{"formula": "Ge-Ge bond oxidation by HO2⁻ in water (Ge cluster model Ge(GeH3)2(OH)-GeH3)", "case": "oxidation in a single elementary step, 1 molar etchant, 3 more waters included explicitly", "xc": "PBE0-D3(BJ)/SMD//B3LYP-D4", "remark": "this method missed its lab check; ωB97M-V's barriers for Ge and SiGe are far above those from measured etch rates", "Gibbs free energy barrier at 25 °C (largest rise from the reactants or any preceding minimum) [kJ/mol]": 69.4, "common logarithm of the transition-state theory (TST) rate per bond per second in 1 molar etchant at 25 °C": 0.6}
{"formula": "tetragonal intermetallic TiAl3", "sg": "I4/mmm, #139", "case": "bound F–vacancy pair, with the vacancy on the Ti site,, nearest neighbors of F: 3 Al", "xc": "r2SCAN+rVV10 on rescaled r2SCAN geometries", "remark": "not checked against measurements", "interstitial F–vacancy binding energy without zero-point correction (positive = attractive) [eV]": 1.63, "trapping energy of interstitial fluorine at the vacancy (positive if trapping is favourable, including r2SCAN zero-point energy) [eV]": 1.65}